First-principles data

| formula | symmetry | theory | result |
|---|---|---|---|
| Mg$_{2}$SSe$_{4}$TeZn$_{4}$ | P1 | PET-MAD-S 1.6 (machine-learned potential) | isotropic shear modulus μ (Hill approximation) 23.17 GPa; VRH Young's modulus 60.93 GPa; largest normal-mode wavenumber at the simulation cell's Brillouin-zone center 335.7 cm^-1; formation energy referenced to the P3 phases of Mg$_{2}$Zn$_{4}$S$_{5}$Te and Mg$_{2}$Zn$_{4}$Se$_{5}$Te -1.822 meV per atom; Poisson's ratio (Voigt–Reuss–Hill average) 0.315; isotropic aggregate V$_{P}$ 4.376 km/s |
| Mg$_{4}$SnTe$_{5}$ | Immm | PET-OMAD-S (machine-learned potential) | isotropic shear modulus μ (Hill approximation) 27.92 GPa; VRH Young's modulus 69.83 GPa; Poisson's ratio (Voigt–Reuss–Hill average) 0.250; isotropic aggregate V$_{P}$ 3.974 km/s; transverse wave speed c$_{T}$ in a polycrystalline solid 2.293 km/s; Debye temperature Θ$_{D}$ from the average sound velocity 253.6 K |
| AlNO$_{4}$ | I-4 | r²SCAN | isotropic shear modulus μ (Hill approximation) 30.66 GPa; VRH Young's modulus 78.04 GPa; C11 110.0 GPa; C12 11.88 GPa; C13 48.89 GPa |
| CdHgTe$_{4}$Zn$_{2}$ | P3m1 | PET-OMat-S (machine-learned potential) | isotropic shear modulus μ (Hill approximation) 15.83 GPa; VRH Young's modulus 41.56 GPa; C11 57.50 GPa; C12 28.30 GPa; C13 22.08 GPa; C33 73.27 GPa |
| AuIn$_{4}$Pd | P4/mmm | PET-OMat-S (machine-learned potential) | isotropic shear modulus μ (Hill approximation) 25.05 GPa; VRH Young's modulus 65.42 GPa; C11 88.53 GPa; C12 36.93 GPa; C13 42.48 GPa; C33 84.65 GPa |
| AlAu$_{6}$Mg | Fm-3m | PET-OMat-S (machine-learned potential) | isotropic shear modulus μ (Hill approximation) 15.65 GPa; VRH Young's modulus 45.03 GPa; C11 135.5 GPa; C12 115.3 GPa; C44 21.04 GPa; Poisson's ratio (Voigt–Reuss–Hill average) 0.439 |
| Rb2As2Cl3F5 | P1 | r²SCAN | isotropic shear modulus μ (Hill approximation) 2.24 GPa; VRH Young's modulus 6.26 GPa; largest normal-mode wavenumber at the simulation cell's Brillouin-zone center 661.8 cm^-1; Poisson's ratio (Voigt–Reuss–Hill average) 0.401; isotropic aggregate V$_{P}$ 2.186 km/s; transverse wave speed c$_{T}$ in a polycrystalline solid 0.889 km/s |
| O$_{3}$PtSr | Cmcm | PET-OMAD-S (machine-learned potential) | isotropic shear modulus μ (Hill approximation) 71.25 GPa; VRH Young's modulus 185.3 GPa; Poisson's ratio (Voigt–Reuss–Hill average) 0.301; isotropic aggregate V$_{P}$ 5.285 km/s; transverse wave speed c$_{T}$ in a polycrystalline solid 2.821 km/s; Debye temperature Θ$_{D}$ from the average sound velocity 406.8 K |
| TiSnSe4 | P2221 | PET-MAD-S 1.6 (machine-learned potential) | isotropic shear modulus μ (Hill approximation) 9.73 GPa; VRH Young's modulus 23.79 GPa; Poisson's ratio (Voigt–Reuss–Hill average) 0.222; isotropic aggregate V$_{P}$ 2.498 km/s; transverse wave speed c$_{T}$ in a polycrystalline solid 1.492 km/s; Debye temperature Θ$_{D}$ from the average sound velocity 157.3 K |
| AsNaSe$_{2}$ | R3m | PET-OMAD-S (machine-learned potential) | isotropic shear modulus μ (Hill approximation) 19.46 GPa; VRH Young's modulus 50.64 GPa; C11 77.27 GPa; C12 29.85 GPa; C13 21.48 GPa; C33 81.26 GPa |
| hexagonal K$_{3}$Sb | - | GGA-PBEsol | isotropic shear modulus μ (Hill approximation) 6.82 GPa; VRH Young's modulus 17.40 GPa; C11 24.78 GPa; C12 11.49 GPa; C13 3.90 GPa |
| PTeY$_{2}$ | R-3m | PET-MAD-S 1.6 (machine-learned potential) | isotropic shear modulus μ (Hill approximation) 37.83 GPa; VRH Young's modulus 93.90 GPa; C11 108.0 GPa; C12 29.68 GPa; C13 40.94 GPa; C33 105.6 GPa |